First-principles data

* In2AlP2Sb [Imm2, orthorhombic], -0.75% biaxial strain in the (100) plane: PBEsol a 4.213 angstrom, unit cell dimension b 4.202 angstrom, length of lattice vector c 17.74 angstrom, volumetric mass density 4.658 g/cm^3, mean nearest-neighbour (NN) spacing 2.520 angstrom, minimum distance from In to its nearest neighbors 2.547 angstrom
* MnFe2Co2Ni7 [Pmmm, orthorhombic], -1% biaxial strain in the (001) plane: MEAM (force field) strain energy per atom 1.929 meV atom⁻¹, mean in-plane stress (negative in compression) -2.780 GPa
* Ge3Sn [P-3m1, trigonal], -0.8% biaxial strain in the (0001) plane: PBE0 (remark: doubtful: the step to a band edge, which was taken from another method's bands, may not hold here) computed energy band gap 0.30 eV
* MgLu4Pd2Zn [R-3m, rhombohedral]: PBE ΔH_f -0.55 eV per atom
* TaHf2 [Fd-3m, cubic]: r2SCAN computed energy band gap 0.00 eV
* In2GaAlP4 [R3m, rhombohedral]: PBE a 4.051 angstrom, length of lattice vector c 39.79 angstrom, volumetric mass density 3.967 g/cm^3, mean nearest-neighbour (NN) spacing 2.430 angstrom, minimum distance from In to its nearest neighbors 2.525 angstrom, longest In bond length in the first coordination shell 2.581 angstrom
* Ba2ZnBi2 [Ibam], +3% biaxial strain in the (010) plane: HSE06@PBE (remark: doubtful: the step to a band edge, which was taken from another method's bands, may not hold here) computed minimum vertical band gap 0.759 eV
* LaTi2ScO6 [Cm]: PBEsol cell volume per atom 11.9 Å³/atom
* Cd2Cl3Br [P-6m2, hexagonal]: PBE cell volume per atom 31.8 Å³/atom
* Mo2SSe3 [P2/m], +3% shear strain between [010] and [001]: MACE-MPA-0+D3(BJ) (machine-learned potential) strain energy per atom 0.616 meV atom⁻¹, τ 0.319 GPa
* In5GaP6 [P3m1, trigonal], -1.5% uniaxial strain along [0001]: SCAN electron effective mass 0.12 m₀
* BiRuAl2O6 [R3]: PBEsol cell volume per atom 10.4 Å³/atom